{"compound": "TaVCN", "space_group": "R3m", "system": "with the lattice vectors of TaNbCN", "method": "DFT (PBE)", "density of states within about 0.2 eV of the Fermi energy [states/eV per atom]": 0.495, "average band velocity magnitude at E_F [10⁵ m/s]": 4.123}
{"compound": "YCo2Pb2", "space_group": "I4/mmm", "method": "DFT (PBE)", "density of states within about 0.2 eV of the Fermi energy [states/eV per atom]": 0.809, "spin polarization around the Fermi energy [%]": 0.79, "largest on-site spin moment [μB]": 0.782}
{"compound": "Nb4CN3", "space_group": "Pm", "system": "(100) biaxial strain, ε = -1%", "method": "DFT-LDA", "density of states within about 0.2 eV of the Fermi energy [states/eV per atom]": 0.458}
{"compound": "ZrNi4Sn", "space_group": "F-43m", "method": "r2SCAN meta-GGA", "density of states within about 0.2 eV of the Fermi energy [states/eV per atom]": 0.909}